Computed values

## MeSH adsorbed on bare Ir(111), intact molecule, surface coverage 0.98 nm^-2
RPBE results
shortest adsorbate–surface S–Ir distance: 2.35 angstrom

## H2S adsorbed on bare IrO2(110), coverage 0.83 per nm², intact
RPBE results
remark: the thin slab distorts; at best metastable, as a reacted form is lower in r2SCAN+rVV10
shortest adsorbate–surface S–Ir distance: 2.35 angstrom